Simulation summary

Task: estimate the vdW-DF-cx result for TiRhSi [Pnma].
Answer: E<sub>form</sub> -0.99 eV per atom

Task: estimate the r2SCAN+SOC result for a neutral vacant selenium site (next to 3 Ti) in Mo<sub>3</sub>TiSe<sub>2</sub>Te<sub>6</sub> [P3m1] (36-atom cell, from the pure elements) (remark: doubtful: it includes the strain energy of another functional's geometry).
Answer: E<sub>form</sub> 1.12 eV

Q: What does DFT (r2SCAN) give for WTi<sub>2</sub>Si<sub>2</sub> (100) [P4/mbm] (9.7 Å film)?
A: The density of states within about 0.2 eV of the Fermi energy is 0.721 states/eV per atom.

Task: estimate the DFT-PBEsol result for a neutral vacant indium site (site 2 of 2) in ordered La<sub>3</sub>In<sub>0.75</sub>Al<sub>0.25</sub> [P4/mmm] (32-atom cell).
Answer: density of states within about 0.4 eV of the Fermi energy 1.310 states/eV per atom

Task: estimate the SG4 result for a neutral vacant gold site (site 2 of 4) in Sn<sub>8</sub>CuAu<sub>7</sub> [P-3m1] (48-atom cell).
Answer: density of states within about 0.4 eV of the Fermi energy 0.366 states/eV per atom

Task: estimate the DFT-PBEsol result for FeNi<sub>3</sub> (110) [P4/mmm] (5.2 Å film).
Answer: E<sub>vac</sub> − E<sub>F</sub> 4.91 eV

Q: What does SG4 give for a strontium substitutional on lanthanum in Al<sub>6</sub>CuLa<sub>2</sub>Si<sub>4</sub> [R-3m] (1 in 8) (remark: doubtful: it includes the strain energy of another functional's geometry)?
A: The energy of substitution is 0.80 eV.

Task: estimate the DFT-PBEsol result for the (100) surface of TaAlB [Cmcm] (8.2 Å film).
Answer: E<sub>vac</sub> − E<sub>F</sub> 4.51 eV